Within PBEsol on HSE06 geometries, a substitutional Cd dopant (Cd_Si) in diamond cubic elemental silicon (charge -1, spin 1/2, about Cs symmetry, nucleus: Si with 4 Si at 2.35 to 2.36 Å, 3.72 Å from the atom with the most spin) (remark: sensitive to the k-mesh; the isotropic part lacks core polarization) is found to have an isotropic ²⁹Si hyperfine coupling a of -15.6 MHz and an axial ²⁹Si hyperfine coupling b (A∥ = a + 2b) of -3.81 MHz.
Cu on the Si site (Cu_Si) in 4H-carborundum (4H polytype, charge -1, spin 1, on the hexagonal site of Si, about C3v symmetry, nucleus: Si with 4 C at 1.85 to 1.90 Å, 3.06 Å from the atom with the most spin, mean of 6 alike) was studied in HSE06 hybrid DFT (remark: not fully relaxed; the isotropic part lacks core polarization), where its isotropic ²⁹Si hyperfine coupling a equals 5.44 MHz and its axial ²⁹Si hyperfine coupling b (A∥ = a + 2b) equals -0.62 MHz.